compound & system & theory & remark & energy of dissociation at 0 K [eV] \\
\hline
gas-phase dissociation BuPO3H2⁻ → CH3CH2CH2CH2PO2OH⁻ + H & parent molecule: butylphosphonic acid & ωB97M-V//ωB97X-D3(BJ) & not checked against measurements; more diffuse functions might bind the anion more; the ion is at best metastable & 0.44 \\
gas-phase dissociation Cu(nacnac)(CO)⁻ → Cu(CO)⁻ (as loosely held pieces) + nacnac & nacnac: N,N'-dimethyl-2,4-pentanediiminato & ωB97M-V//ωB97X-D3(BJ) & not checked against measurements; a ground state's spin is unsure; more diffuse functions might bind the anion more; the ion is at best metastable & 3.31 \\